{"formula": "Ti3Sn2O10", "sg": "Cmm2", "case": "electrons", "xc": "r2SCAN with spin–orbit coupling", "highest power factor over relaxation time (300 K) [×10¹⁰ W/(m K² s)]": 4.6, "highest power factor over relaxation time (600 K) [×10¹⁰ W/(m K² s)]": 11, "highest power factor over relaxation time (900 K) [×10¹⁰ W/(m K² s)]": 17}
{"formula": "α-ZnP2O6", "case": "electron carriers", "xc": "HSE06 with spin–orbit coupling", "highest power factor over relaxation time (300 K) [×10¹⁰ W/(m K² s)]": 2.8, "highest power factor over relaxation time (600 K) [×10¹⁰ W/(m K² s)]": 7.9, "highest power factor over relaxation time (900 K) [×10¹⁰ W/(m K² s)]": 14}
{"formula": "TlSn2Br5", "sg": "I4/mcm, No. 140", "case": "electron carriers", "xc": "HSE06 with spin–orbit coupling", "highest power factor over relaxation time (300 K) [×10¹⁰ W/(m K² s)]": 7.4, "highest power factor over relaxation time (600 K) [×10¹⁰ W/(m K² s)]": 19, "highest power factor over relaxation time (900 K) [×10¹⁰ W/(m K² s)]": 33}
{"formula": "beta-AuSe", "sg": "C2/m", "case": "holes", "xc": "HSE06 with spin–orbit coupling", "highest power factor over relaxation time (with a coefficient of at least 100 microvolt per K, 300 K) [×10¹⁰ W/(m K² s)]": 10}
{"formula": "O-form P2O5", "case": "electron carriers", "xc": "r2SCAN with spin–orbit coupling", "highest power factor over relaxation time (300 K) [×10¹⁰ W/(m K² s)]": 3.1, "highest power factor over relaxation time (600 K) [×10¹⁰ W/(m K² s)]": 8.6, "highest power factor over relaxation time (900 K) [×10¹⁰ W/(m K² s)]": 16}
{"formula": "rhombohedral CsGeBr3", "sg": "R3m", "case": "holes", "xc": "r2SCAN with spin–orbit coupling", "highest power factor over relaxation time (300 K) [×10¹⁰ W/(m K² s)]": 1.4, "highest power factor over relaxation time (600 K) [×10¹⁰ W/(m K² s)]": 3.9, "highest power factor over relaxation time (900 K) [×10¹⁰ W/(m K² s)]": 8.1}
{"formula": "BaLaCuS3", "sg": "Pnma, No. 62", "case": "electron carriers", "xc": "HSE06 with spin–orbit coupling", "highest power factor over relaxation time (300 K) [×10¹⁰ W/(m K² s)]": 4.3, "highest power factor over relaxation time (600 K) [×10¹⁰ W/(m K² s)]": 11, "highest power factor over relaxation time (900 K) [×10¹⁰ W/(m K² s)]": 18}
{"formula": "Bi2TeS2", "sg": "R3m, No. 160", "case": "hole carriers", "xc": "HSE06 with spin–orbit coupling", "highest power factor over relaxation time (with a coefficient of at least 100 microvolt per K, 600 K) [×10¹⁰ W/(m K² s)]": 25}
{"formula": "Ca3AsBr3", "sg": "Pm-3m, No. 221", "case": "hole carriers", "xc": "HSE06 with spin–orbit coupling", "highest power factor over relaxation time (with a coefficient of at least 100 microvolt per K, 600 K) [×10¹⁰ W/(m K² s)]": 15}
{"formula": "lisiguangite (BiCuPtS3)", "case": "electron carriers", "xc": "HSE06 with spin–orbit coupling", "highest power factor over relaxation time (with a coefficient of at least 100 microvolt per K, 300 K) [×10¹⁰ W/(m K² s)]": 3.8}
{"formula": "La3TaO7", "sg": "P-1", "case": "electrons", "xc": "r2SCAN with spin–orbit coupling", "highest power factor over relaxation time (300 K) [×10¹⁰ W/(m K² s)]": 11, "highest power factor over relaxation time (600 K) [×10¹⁰ W/(m K² s)]": 21, "highest power factor over relaxation time (900 K) [×10¹⁰ W/(m K² s)]": 27}
{"formula": "kesterite AgCuZnSnSe4", "case": "electron carriers", "xc": "r2SCAN with spin–orbit coupling", "remark": "The undoped crystal's own electrons and holes change the coefficient by 10 μV/K or more up to 10¹⁸ per cm³ at 600 K and up to 10¹⁹ at 900 K, and the second set's often at heavier doping and lower temperature too. Those values hang on the gap, and on giving electrons and holes the same relaxation time. r2SCAN usually makes a gap too narrow. HSE06 gives these bands a gap of 0.75 eV", "highest power factor over relaxation time (300 K) [×10¹⁰ W/(m K² s)]": 3.6, "highest power factor over relaxation time (600 K) [×10¹⁰ W/(m K² s)]": 12, "highest power factor over relaxation time (900 K) [×10¹⁰ W/(m K² s)]": 22}
{"formula": "Sr6CaSn(BO3)6", "sg": "R-3", "case": "electrons", "xc": "HSE06 with spin–orbit coupling", "highest power factor over relaxation time (300 K) [×10¹⁰ W/(m K² s)]": 3.2, "highest power factor over relaxation time (600 K) [×10¹⁰ W/(m K² s)]": 8.3, "highest power factor over relaxation time (900 K) [×10¹⁰ W/(m K² s)]": 13}
{"formula": "ordered Hg0.5Cd0.5Te", "sg": "Cm, No. 8", "case": "hole carriers", "xc": "HSE06 with spin–orbit coupling", "highest power factor over relaxation time (300 K) [×10¹⁰ W/(m K² s)]": 4.4, "highest power factor over relaxation time (600 K) [×10¹⁰ W/(m K² s)]": 13, "highest power factor over relaxation time (900 K) [×10¹⁰ W/(m K² s)]": 24}
{"formula": "Cu3TaSe3S", "sg": "R3m, No. 160", "case": "electron carriers", "xc": "HSE06 with spin–orbit coupling", "highest power factor over relaxation time (300 K) [×10¹⁰ W/(m K² s)]": 16, "highest power factor over relaxation time (600 K) [×10¹⁰ W/(m K² s)]": 32, "highest power factor over relaxation time (900 K) [×10¹⁰ W/(m K² s)]": 38}
{"formula": "Ba2Zn3As2O2", "sg": "I4/mmm", "case": "electrons", "xc": "HSE06 with spin–orbit coupling", "highest power factor over relaxation time (300 K) [×10¹⁰ W/(m K² s)]": 4.4, "highest power factor over relaxation time (600 K) [×10¹⁰ W/(m K² s)]": 12, "highest power factor over relaxation time (900 K) [×10¹⁰ W/(m K² s)]": 20}